- reaction MoH2(EtCp)2* → MoH2(cyclo[C(CHCH3)CHCHCHCH])(EtCp)* + H* on Mo(110) precovered with 1.7 (EtCp) per nm², 1.75 nm² of surface per periodic cell: rev-vdW-DF2 (remark: this method missed its lab check on clean surfaces' barriers; an adsorbate's ring lies on the surface, and has nearly left its metal) activation energy from the adsorbed reactant 0.78 eV